Calculated properties

Compound & Space group & Theory & Shear elastic modulus [GPa] & Elastic modulus (E) [GPa] \\
\hline
Ge2Zr & Cmcm & r2SCAN & 78.8 & 193 \\
Fe2ScSi2 & Pbcm & r2SCAN & 114 & 272 \\